Computed values

With r2SCAN molecular dynamics, we obtain for the recoil ejection of O from the surface of bare amorphous HfO2 (kick along the outward normal to the O atom, which has 2 O-Hf bonds to the surface and is outermost, 1.19 nm² cell at 0 K, one trajectory after a recoil of 10.46 eV) (remark: a learned potential made the glass) a force pulling the O back (at 63.8 fs) of 0.32 eV/Å.

With r2SCAN, we obtain for Mn at the coincidence boundary between Cu (111) and 3C-SiC (-1-1-1) terminated by C (one solute atom per 0.72 nm², matched at 13:9 surface cells, rotated by 13.9°, SiC strained by -1.4% and -1.4%) (remark: this method missed its lab check; an idealized interface, with no sites tried inside the SiC; includes a transfer of charge that parted faces wouldn't have) a Rice-Wang change in the work of separation per solute atom (negative if embrittling) (solute on the SiC fracture surface) of -0.62 eV and a change in the work of separation per area (solute on the SiC fracture surface) of -0.14 J/m².

Calculations on tetrakis(dimethylamido)hafnium adsorbed on a full inhibitor layer of (dimethylamino)trimethylsilane (bound by SiMe3(NMe2) + H* → SiC3H9* + C2H7N; 3.4 per nm²), less one molecule per cell, on a-TiO2 with a surface OH coverage of 4.1 per nm² (1.46 nm² cell) with transition-state theory on r2SCAN+rVV10 (remark: not checked against measurements; one patch of a glass that a learned potential made; with estimated vibrations) yield a Arrhenius activation energy of molecular desorption (250 °C) of 0.84 eV, a log10 of the prefactor of molecular desorption in s⁻¹ (250 °C) of 19.1, a log10 of the rate constant of molecular desorption in s⁻¹ (150 °C) of 9.0, a log10 of the rate constant of molecular desorption in s⁻¹ (250 °C) of 11.0 and a log10 of the rate constant of molecular desorption in s⁻¹ (350 °C) of 12.2.

With RPBE on r2SCAN geometries, we obtain for solute Ni atoms in ZrN in Fm-3m, No. 225 (rich limits set by the pure elements or spontaneous vacancies, ignoring other compounds) (remark: not checked against measurements) an equilibrium activation energy of diffusion as an interstitial, from its most stable site (Zr-rich) of 4.64 eV and an equilibrium activation energy of diffusion as an interstitial, from its most stable site (N-rich) of 5.05 eV.

Calculations on an O atom (bonded to 1 Ga and 3 Zn; 3.10 Å from the defect) at an O vacancy holding one H (charge -1; as H on metal; the missing O was bonded to 2 Ga and 1 Zn; nearest metals Ga at 1.6 Å, Zn at 1.7 Å, Ga at 2.1 Å, Ga at 3.1 Å and Zn at 3.5 Å) in a-InGaZnO4 (cooling rate 3 K/ps) with r2SCAN (remark: not checked against measurements; a learned potential made the glass; it may ionize in a larger cell; metals trap two of the electrons, and in HSE06 such forms are almost never as stable as charge +1; without the cell's charged background, about 0.2 eV higher per unit of positive charge; with the core hole its sign may differ) yield an initial-state O 1s binding-energy shift (relative to its element's mean in the defect-free film) of -0.02 eV and an initial-state O 1s binding-energy shift (relative to the same atom without the defect) of -0.33 eV.

With transition-state theory with Eckart tunneling on PW6B95-D3(BJ)//ωB97X-D3(BJ), we obtain for the gas-phase ligand exchange Hf(CH3O)4 + AlH3 → HfH(CH3O)3 + AlH2(CH3O) (remark: not checked against measurements; in ωB97M-V at 300 °C it's limited by the products' separation, so only an upper bound; overstated, as the saddle lies below the reactants; the pair may be trapped as a complex) a log10 of the rate constant in cm³ molecule⁻¹ s⁻¹ (100 °C, high-pressure limit) of -11.3, a log10 of the rate constant in cm³ molecule⁻¹ s⁻¹ (200 °C, high-pressure limit) of -10.4, a log10 of the rate constant in cm³ molecule⁻¹ s⁻¹ (300 °C, high-pressure limit) of -9.9 and a log10 of the rate constant in cm³ molecule⁻¹ s⁻¹ (400 °C, high-pressure limit) of -9.6.

With PBEsol ΔSCF on r2SCAN+rVV10 geometries, we obtain for a surface Ti atom (bonded to 8 Si, and to F of the adsorbate; 0.1 Å above the adsorbate-free surface's top heavy atom; one of 3 alike) beside reacted SF6 (split into F3S (on Si) and 3 × F (on Ti)) on bare TiSi2 (001) substrate (C54 phase) (coverage 0.64 per nm²) (remark: its lab check passed, but had no case like this; the thin slab distorts; the surface is metastable, as it has a lower form; its calibration, in a metal, may not carry over; other products may be lower) a core-level Ti 2p3/2 binding energy (from the Fermi level, calibrated to one measured line) of 454.40 eV.

Calculations on the gas-phase dissociative electron attachment e⁻ + SiMe3(tBu) → SiMe2(tBu)⁻ + CH3 with ωB97M-V//ωB97X-D3(BJ) (remark: not checked against measurements) yield a thermochemical threshold energy at 0 K of 2.97 eV.

Calculations on a Br atom (bonded to Al; accepting an H bond from O; one of 2 alike) of intact adsorbed AlBr3 on (101) surface of α-cristobalite SiO2 with a single-silanol density of 4.9 nm⁻² (coverage 0.61 per nm²) with PBEsol ΔSCF on r2SCAN+rVV10 geometries (remark: not checked against measurements) yield a core-level Br 3d5/2 binding-energy shift (relative to Br bonded to Al in gaseous AlBr3) of -1.25 eV.

With ωB97M-V//ωB97X-D3(BJ), we obtain for the gas-phase dissociative ionization e⁻ + BCl2(NMe2) → BCl2⁺ + NMe2 + 2 e⁻ (remark: not checked against measurements) a thermochemical threshold energy at 0 K of 12.63 eV.

Calculations on the process IrHCl2(g) + e⁻ → IrCl2(g) + H⁺(g) + 2e⁻ with CCSD(T)//ωB97X-D3(BJ) (remark: not checked against measurements) yield a thermochemical threshold energy at 0 K of 16.34 eV.

Calculations on the perovskite phase of KNbO3 ((001) film at +3% biaxial strain, space group Amm2, pseudocubic axes a ≤ b, single domain at 0 K and fixed strain) with PBEsol (remark: the same calculation in r2SCAN+rVV10 missed its lab check; the cell is polar, so this may be a frozen ferroelectric's response) yield a lowest principal static permittivity of 13.5, a middle principal static permittivity of 20.4 and a highest principal static permittivity of 59.3.

Calculations on the Ir_Si defect in diamond cubic Si in Fd-3m, No. 227 (charge 0, spin 1/2, about C3v symmetry, nucleus: Si with 4 Si at 2.35 to 2.36 Å, 5.86 Å from the atom with the most spin, mean of 3 alike) with HSE06 yield a net spin on the atom (in its Voronoi cell) of 0.023 electrons, a net s spin on the atom (in its PAW sphere) of 0.002 electrons, a net p spin on the atom (in its PAW sphere) of 0.009 electrons and a net d spin on the atom (in its PAW sphere) of 0.001 electrons.

Calculations on an O atom (bonded to 2 Ga and 1 Zn; 3.64 Å from the defect) at an O vacancy (charge +2; the missing O was bonded to 2 In and 1 Zn; nearest metals In at 2.5 Å, In at 2.5 Å, Zn at 2.6 Å, Ga at 2.7 Å and Ga at 3.4 Å) in amorphous InGaZnO_x (In/Ga/Zn molar ratio 2/1/1) with r2SCAN (remark: not checked against measurements; a learned potential made the glass; without the cell's charged background, about 0.2 eV higher per unit of positive charge; with the core hole its sign may differ) yield an initial-state O 1s binding-energy shift (relative to its element's mean in the defect-free film) of 0.25 eV and an initial-state O 1s binding-energy shift (relative to the same atom without the defect) of -0.26 eV.

With PBEsol at r2SCAN's lattice, we obtain for C on O's site next to Mg on Zr's site in monoclinic ZrO2 in P21/c (charge +2, at a 3-fold site of O, C1 symmetry) a mean distance from C to 2 O neighbours (for the defect's C) of 1.325 Å.

Calculations on the reaction CCCHCO* → CCHCC* + O* on Cu(111) with rev-vdW-DF2 (remark: not checked against measurements) yield a reaction energy (each species adsorbed separately) of 1.04 eV.

Calculations on the gas-phase ion-pair formation e⁻ + B(O)Me → BMe⁺ + O⁻ + e⁻ with B2GP-PLYP-D3(BJ)//ωB97X-D3(BJ) (remark: not checked against measurements) yield a thermochemical threshold energy at 0 K of 16.55 eV.

With rev-vdW-DF2, we obtain for the reaction HCOOH* → COOH* + H* on Ru(0001) precovered with 1.9 (EtCp) per nm² (1.59 nm² cell) (remark: not checked against measurements) a reaction energy (each species adsorbed separately) of -0.81 eV.

Calculations on the etch step *PtO + *O → PtO2(g) (the Pt is an adatom, and takes O from the terrace) on Pt(111) bearing 0.9 terrace O per nm² (1.07 nm² cell) with RPBE//r2SCAN+rVV10 (remark: not checked against measurements; its electronic state is in doubt) yield an activation barrier of 0.65 eV, a reverse barrier (from the adsorbed products) of 0.35 eV and an overall barrier (largest rise from any state to a later one, desorption included) of 1.27 eV.

With HSE06, we obtain for Si-for-Al substitution in the amorphous Al2O3 layer of an Ru(0001)-electrode stack (2.4 Å from the electrode's outer plane at interface 1, at a site bonded to 3 O + 2 Ru, 10.5×10¹³ per cm²) (remark: one site in one model; run without spin) a number of Bader electrons that the electrode gains from the defect of -0.20 and a Bader charge of the Si atom of 2.14 e.

With r2SCAN+rVV10, we obtain for HfCl4 adsorbed on a full inhibitor layer of butylamine (bound by BuNH2 → C4H10N* + ½ H2; 6.1 per nm²) on clean W(110) (1.48 nm² cell) a shortest distance from the molecule's Hf to an inhibitor's H of 2.76 Å, a height of the precursor's Hf above the undisturbed layer's top heavy atom of 3.3 Å and a net Bader charge of the adsorbed molecule of -0.05 e.

Calculations on Ga on Ca's site in CaF2 in Fm-3m with r2SCAN (remark: this charge state isn't settled) yield a Bader charge of the Ga atom (defect charge +1) of 2.19 e, a Bader charge of the Ga atom (defect charge -1) of 0.91 e and a Bader charge of the Ga atom (defect charge -4) of -1.07 e.

Calculations on the Ruddlesden-Popper phase Sr3Ti2O7 with 1 Ca substituted for Sr in a cell of 2 formula units (stress-free, space group P1, the ideal Ruddlesden-Popper cell's axes a ≤ b) with PBEsol (remark: not checked against measurements) yield a lattice constant a of 3.882 Å, a lattice constant b of 3.884 Å, a lattice constant c of 20.025 Å, a volume per formula unit of 150.98 Å³, a mean bond angle at the anions that join octahedra of 172.7 degrees and a largest deviation of a cell angle from 90° of 0.2 degrees.

With PBE0-D3(BJ) on r2SCAN+rVV10 geometries, we obtain for the reaction Si-O + H2O → Si-OH + H-O of one molecule with one Si-O bond in non-crystalline SiOₓ of composition x = 1.5 (Si44O66 cell) (at one 1.64 Å bond picked for a low transition state, with the attacked Si bonded to 3 O and 1 Si, and the leaving O to 2 Si at an angle of 141° to the bond) (remark: barely checked against measurements; the glass is a bond-switching model; probably about 0.2 eV too low, to judge by coupled cluster on molecules) a transition-state energy (relative to the free gas and the empty glass) of 0.53 eV and an activation barrier (from the molecule's lowest state beside the bond) of 0.89 eV.